An O atom (bonded to 2 In and 1 Zn at 1.92 to 2.09 Å) in amorphous InGaZnO4 with a low mass density of 5.24 g cm⁻³ (defect-free quenched configuration #2) was studied in LAK on r2SCAN geometries (remark: such values missed their lab check; a learned potential made the glass), where its ¹⁷O quadrupole coupling C_Q (eQV_zz/h) equals 4.90 MHz.